## hexagonal Zr2Co3Ga in P6_3/mmc, hexagonal
r²SCAN+SOC results
orbital moment of Zr for c-axis magnetisation: -0.006 μ_B

## Sm2Co(SO4)2(TeO3)2 in P-1, at 300 K
r²SCAN+U results
lattice contribution to the thermal conductivity along a within one grain of size 100 nm: 2.3 W/m·K
lattice thermal conductivity along the b axis within a single 100 nm grain: 1.5 W/m·K
single-grain lattice thermal conductivity κl (c axis, 100 nm grain): 1.5 W/m·K

## monoclinic Co3TeO8 in C2/m, monoclinic
r²SCAN+U+rVV10 results
electron occupation of the 3d subshell per cobalt atom: 7.1
centre of gravity of the occupied Co 3d states with respect to the top of the valence band: -2.71 eV
electron occupation of the 5s subshell per tellurium atom: 0.8
centre of gravity of the occupied Te 5s states with respect to the top of the valence band: -10.07 eV
electron occupation of the 5p subshell per tellurium atom: 1.2
centre of gravity of the occupied Te 5p states with respect to the top of the valence band: -6.31 eV

## cubic Y3Au3Sb4 in I-43d, cubic, Y_Au
DFT-HSE06 results
(2+/1+) charge transition level above the VBM: 0.46 eV
(2+/1+) charge transition level below the CBM: 0.51 eV
(1+/0) charge transition level above the VBM: 0.90 eV
(1+/0) charge transition level below the CBM: 0.07 eV

## KBiS2 in R-3m, interstitial Bi, in the growth that favours it most
r²SCAN+rVV10 with HSE06 band edges results
remark: further charges may be stable
formation energy ΔEf with the Fermi level at the center of the bandgap: 2.09 eV

## Ag2NpBr6 in P-31m
r²SCAN+rVV10 results
electron occupation of the 4d subshell per silver atom: 9.9
centre of gravity of the occupied Ag 4d states with respect to the top of the valence band: -2.24 eV
electron occupation of the 6d subshell per neptunium atom: 2.2
electron occupation of the 5f subshell per neptunium atom: 3.9
centre of gravity of the occupied Np 5f states with respect to the top of the valence band: -1.08 eV
electron occupation of the 4p subshell per bromine atom: 5.3

## pyrochlore Hg2Nb2O7
GW (G0W0 from r²SCAN) results
calculated band gap Eg: 1.84 eV
experimental value: band gap = 1.8 eV (n-type electrode)

## orthorhombic CaYPtZn in Amm2, orthorhombic
DFT-r2SCAN results
main component Vzz of the EFG tensor at Pt: 21.9 ×10²¹ V/m²
electric field gradient asymmetry η at the platinum nucleus: 0.44